First-principles data

Task: estimate the r2SCAN result for VCoIr$_6$ (P4/mmm).
Answer: electrons per atom (filled shells, V 3d) 3.8, band centre from the Fermi level (filled shells, V 3d) -2.53 eV, electrons per atom (filled shells, Co 3d) 7.6, band centre from the Fermi level (filled shells, Co 3d) -2.94 eV, electrons per atom (filled shells, Ir 5d) 7.9 and band centre from the Fermi level (filled shells, Ir 5d) -3.66 eV

Task: estimate the r2SCAN result for Ba2IrGa3 (P63/mmc).
Answer: electrons per atom (filled shells, Ga 4p) 2.5 and band centre from the Fermi level (filled shells, Ga 4p) -2.48 eV

Task: estimate the r2SCAN result for YNbO$_2$(TeO$_3$)$_2$ (Cmce).
Answer: electrons per atom (filled shells, Te 5p) 1.9, band centre from the valence band top (filled shells, Te 5p) -4.51 eV, electrons per atom (filled shells, O 2p) 4.9 and band centre from the valence band top (filled shells, O 2p) -2.78 eV

Q: What does r2SCAN give for Sc$_4$AsTeSe$_2$ (P2/m)?
A: The electrons per atom (filled shells, Te 5s) is 1.7, the band centre from the Fermi level (filled shells, Te 5s) is -12.82 eV, the electrons per atom (filled shells, Te 5p) is 4.7, the band centre from the Fermi level (filled shells, Te 5p) is -4.38 eV, the electrons per atom (filled shells, Se 4p) is 4.8 and the band centre from the Fermi level (filled shells, Se 4p) is -5.06 eV.

Task: estimate the r2SCAN result for Ag6ZnIn2 (P42/mnm).
Answer: electrons per atom (filled shells, Ag 4d) 9.8, band centre from the Fermi level (filled shells, Ag 4d) -5.17 eV, electrons per atom (filled shells, Zn 3d) 10, band centre from the Fermi level (filled shells, Zn 3d) -7.81 eV, electrons per atom (filled shells, In 5s) 1.4 and band centre from the Fermi level (filled shells, In 5s) -6.06 eV

Q: What does r2SCAN+rVV10 give for RhBr$_3$ (rhodium tribromide) (C2/m)?
A: The electrons per atom (filled shells, Rh 4d) is 7.8, the band centre from the valence band top (filled shells, Rh 4d) is -2.30 eV, the electrons per atom (filled shells, Br 4p) is 5.2 and the band centre from the valence band top (filled shells, Br 4p) is -2.88 eV.

Task: estimate the r2SCAN result for UAuGe (P6$_3$/mmc).
Answer: electrons per atom (filled shells, U 6d) 2.5, band centre from the Fermi level (filled shells, U 6d) -2.99 eV, electrons per atom (filled shells, U 5f) 3.0, band centre from the Fermi level (filled shells, U 5f) -0.60 eV, electrons per atom (filled shells, Au 5d) 9.4 and band centre from the Fermi level (filled shells, Au 5d) -5.41 eV

Q: What does r2SCAN give for CrGa$_3$ (P4$_2$/mnm)?
A: The electrons per atom (filled shells, Cr 3d) is 5.5, the band centre from the valence band top (filled shells, Cr 3d) is -1.52 eV, the electrons per atom (filled shells, Ga 4s) is 1.1, the band centre from the valence band top (filled shells, Ga 4s) is -5.85 eV, the electrons per atom (filled shells, Ga 4p) is 1.9 and the band centre from the valence band top (filled shells, Ga 4p) is -3.47 eV.